DFT results

HSE06+D3 run on rhombohedral CaBi2SeS3 [R3m] finished: magnetic moment per atom = 0.0 μB per atom